rearranged form of bare monoclinic HfO2(001), after replacing 5.7 O per nm² by 2 Cl each, reaction O(surface) + 2 HCl(g) → 2 Cl(surface) + H2O(g), 1.05 nm² cell / RPBE//r2SCAN+rVV10 (remark: not checked against measurements; a rebuilt layer, which a real surface needn't reach) / average reaction energy from zero to this coverage: -0.72 eV / mean ΔE_rxn from 2.8 nm⁻² up to this coverage: -0.37 eV